{"formula": "cubic Ir", "sg": "Fm-3m, #225", "case": "[011] step on the (100) surface, non-reconstructed (5 -1 1) vicinal slab, 1 ML step height, 6.8 Å terrace width", "xc": "DFT (PBEsol)", "E_step(unrelaxed) − E_step(relaxed) per step period [meV]": 100, "excess broken bonds over the flat terrace per repeat unit of the step edge (bond length ≤ 3.25 Å)": 1, "translational period parallel to the ledge [angstrom]": 2.71, "step height h [angstrom]": 1.92}
{"formula": "unsupported (101) nanosheet comprising 8 cationic layers of orthorhombic Pca21-ZrO2", "case": "polarization along c, H2O adsorbed on both sides, 3 per side per 37 Å² surface cell", "xc": "r2SCAN on r2SCAN+rVV10 geometries", "remark": "not checked against measurements", "parent-crystal ΔE vs. bulk monoclinic (P21/c) [meV per cation]": 50.0}